Task: estimate the LDA result for Ca replacing Mo in 2H-MoTe2 (1 of 8 replaced).
Answer: theoretical energy gap between occupied and unoccupied states 0.000 eV

Task: estimate the HSE06 result for Ti replacing As (3-fold site) in As2Se3 (space group C2/m) (1 of 12 replaced).
Answer: theoretical energy gap between occupied and unoccupied states 1.068 eV, net spin magnetisation per cell 1 μ_B and maximum spin magnetic moment on a single atom 0.864 μ_B

Q: What does SOGGA give for neutral interstitial Zr in ordered Hf0.25Zr0.75Se2 (space group R-3m) (24-atom host supercell)?
A: The theoretical energy gap between occupied and unoccupied states is 0.000 eV.

Task: estimate the r2SCAN+D3(BJ)-ATM result for Te substituting for Br in a sheet of NbS2Br2 (1 in 12).
Answer: theoretical energy gap between occupied and unoccupied states 0.757 eV

Task: estimate the PBE0@PBE result for Sn substituting for As in Tl3AsS3 (space group R3m) (under +1.6% of biaxial strain in the (0001) plane, 1 in 4).
Answer: theoretical energy gap between occupied and unoccupied states 0.951 eV, net spin magnetisation per cell 0.980 μ_B and maximum spin magnetic moment on a single atom 0.139 μ_B

Task: estimate the r2SCAN+D3(BJ) result for neutral interstitial F in Ag3SbF12 (space group P-1) (32-atom host supercell).
Answer: theoretical energy gap between occupied and unoccupied states 0.000 eV

Task: estimate the LDA result for a substitutional Cl dopant (site 1 of 3) in open-framework Si (Si24) (1 of 60 replaced).
Answer: theoretical energy gap between occupied and unoccupied states 0.000 eV

Q: What does LDA give for P replacing As in ordered InAs0.5Sb0.5 (space group I-42d) (1 of 8 replaced)?
A: The theoretical energy gap between occupied and unoccupied states is 0.048 eV.

Q: What does WC give for a neutral Sb vacancy (site 1 of 4) in In4GaPSb4 (space group Cm) (30-atom cell)?
A: The theoretical energy gap between occupied and unoccupied states is 0.000 eV.

Q: What does r2SCAN give for Na replacing Ag in Ag2HgGeSe2Te2 (space group C2) (1 of 8 replaced)?
A: The theoretical energy gap between occupied and unoccupied states is 0.161 eV.

Q: What does HSE06 give for a neutral Mg vacancy (site 1 of 2) in Mg2CdZn4O7 (space group Cm) (28-atom cell)?
A: The theoretical energy gap between occupied and unoccupied states is 0.323 eV, the net spin magnetisation per cell is 2 μ_B and the maximum spin magnetic moment on a single atom is 0.539 μ_B.

Task: estimate the LDA result for P substituting for S in Pb4SnSSe4 (space group R3m) (1 in 4).
Answer: theoretical energy gap between occupied and unoccupied states 0.000 eV